compound; case; method; remark; harmonic wavenumber [cm-1]; harmonic wavenumber with D in place of H [cm-1]
(101)-oriented alpha-cristobalite SiO2 with 4.9 Q3 Si-OH surface sites per nm²; "band of the Si-O stretch of O bonded to Hf and Si (mixed with the Hf-O stretch of O bonded to Hf and Si; one mode per cell) at the reacting site after the step O-Hf(C5H5)(NMe2)(OH)* + H2O → O-Hf(C5H5)(OH)2* + HNMe2 (earlier: HfCp(NMe2)3 binds at O-H and loses NMe2 as HNMe2, then H2O replaces the grafted group's NMe2 with OH, releasing HNMe2), lateral cell size 1.6 nm²"; r²SCAN+rVV10; "such values missed their lab check in r2SCAN+rVV10; the product may have lower forms"; 1058; 1059